Computed values

formula; system; theory; remark; forward activation barrier starting from the adsorbed reactant [eV]
amorphous SiO2 slab with an areal density of 4.1 OH per nm²; etch step (*O)2SiF(OH) + HCl(g) → (*O)2SiClF + H2O(g) (HCl replacing OH), starting geometry around one Si atom: Si-F bond of 1.59 Å, Si-O bonds of 1.59, 1.61 and 1.63 Å, in a cell of 1.45 nm²; HSE06-D3(BJ)//r2SCAN+rVV10; "r2SCAN+rVV10 missed its lab check on barriers; one patch of a glass that a learned potential made; one site of one small amorphous model; the reference surface relaxed to a lower form; the surface is metastable, as it has a lower form"; 0.94